We ran LDA on Pd2BiTe3 [P-3m1] (remark: doubtful: it includes the strain energy of another functional's geometry) and found that its ΔHf is -0.33 eV per atom.